DFT results

CaLa2TiO6 (R-3, no. 148) by DFT (PBEsol) => atomic volume 13 A^3/atom
GaAlPSb (I212121, no. 24) by DFT (PBEsol) => atomic volume 24 A^3/atom
ZrTaMo2 (Fm-3m, no. 225) by r2SCAN meta-GGA => atomic volume 17 A^3/atom
Cr2Mn (Cmcm, no. 63), -1.6% (010) biaxial strain by CHGNet 0.3.0 (machine-learned potential) => atomic volume 11 A^3/atom